Q: What does revTPSS give for FeSbTe (#14) (remark: doubtful)?
A: The conduction-band effective mass is 1.56 m₀.

Q: What does r²SCAN+D3(BJ) give for HgO (P3221) (-0.75% biaxial strain in the (10-10) plane)?
A: The conduction-band effective mass is 2.25 m₀.

Task: estimate the mTASK result for Se$_2$TlYb (#194).
Answer: conduction-band effective mass 0.39 m₀

Task: estimate the WC result for alpha-O$_3$W (#130) ([001] axis strained uniaxially by +0.75%).
Answer: conduction-band effective mass 0.25 m₀
As measured, unstrained O3W (P21/c) has an electron mass of 0.9 m_e (298 K, approximate value).

Task: estimate the rVV10 result for CH$_4$N$_2$S (#113).
Answer: conduction-band effective mass 1.74 m₀

Q: What does rVV10 give for C$_4$H$_{12}$Sn (#62)?
A: The conduction-band effective mass is 0.53 m₀.

Task: estimate the LDA result for C10H10F6IN2P (C2/m) (-0.5% biaxial strain in the (100) plane).
Answer: conduction-band effective mass 2.47 m₀

Task: estimate the r2SCAN result for Pb$_6$S$_2$SeTe$_3$ (#12) (remark: doubtful).
Answer: conduction-band effective mass 0.16 m₀

Task: estimate the r²SCAN+rVV10 result for Mo$_2$SSe$_7$W$_2$ (#156) (+0.5% biaxial strain parallel to (0001)).
Answer: conduction-band effective mass 0.66 m₀

Task: estimate the rVV10 result for C6H18AlCl3N2 (Pnma, orthorhombic) (under uniaxial strain of +1% in the [100] direction).
Answer: conduction-band effective mass 1.30 m₀

Q: What does GLLB-SC give for Al$_3$GaSe$_6$ (#8) (+1.5% biaxial strain parallel to (001)) (remark: doubtful)?
A: The conduction-band effective mass is 0.35 m₀.

Task: estimate the r2SCAN result for As$_3$Ca$_6$P (#8).
Answer: conduction-band effective mass 0.60 m₀